Compound & Symmetry & System & Theory & Result \\
\hline
Pd$_{8}$YCaB$_{2}$ & P6/mmm & - & DFT (r2SCAN) & density ρ 8.73 g/cc; E$_{hull}$ (compound itself excluded from the hull) 43 meV per atom; E$_{coh}$ per atom 4.89 eV per atom; density of states at the Fermi level 0.25 per eV per atom \\
PtMg$_{2}$Si$_{2}$ & C2/m & - & DFT (r2SCAN) & heat of formation -0.5 eV per atom \\
GaAl15Sb16O48 & R3 & - & optB86b-vdW & net magnetic moment μ 0.0 μB/atom \\
Zn$_{3}$HgSe$_{4}$ & Pmn2$_{1}$ & copper substitutional on zinc (Cu$_{Zn}$) & r2SCAN+rVV10, against HSE06's band edges & acceptor level position above E$_{v}$ 0.78 eV; min(E$_{T}$ − E$_{V}$, E$_{C}$ − E$_{T}$) for the deepest defect level 0.78 eV \\